First-principles data

Task: estimate the HSE06-D3(BJ)//r²SCAN+rVV10 with a CCSD(T) cluster correction result for the reaction O-H* + AsCl3 → O-AsCl2* + HCl (first ligand exchange) on α-cristobalite SiO2(101) with 4.9 single silanols per nm² (1.63 nm² cell) (remark: not checked against measurements).
Answer: energy of adsorption of the unreacted species (exothermic taken as negative) -0.61 eV, reaction energy from separated reactants to separated products -0.05 eV, reaction energy from isolated reactants to adsorbed products (before desorption) -0.32 eV and ΔE_des (gaseous product) 0.26 eV